Simulation summary

Q: What does HSE06 on r2SCAN+rVV10 geometries give for a substrate-free HfO$_{2}$ film with a thickness of 6 cation layers, cut parallel to the (001) plane of the polar Pca21 crystal (polar axis [001], clean surfaces, cell relaxed in plane, unrelaxed areas, surfaces named by the polarization before relaxation) (remark: not checked against measurements; the film left that phase as it relaxed, and what it became depends on the search; the k-mesh can miss a band edge)?
A: The ionisation energy (polarization's positive face) is 8.65 eV, the ionisation energy (polarization's negative face) is 8.65 eV, the electron affinity (polarization's positive face) is 2.92 eV, the electron affinity (polarization's negative face) is 2.92 eV and the calculated band gap (counting any surface states) is 5.73 eV.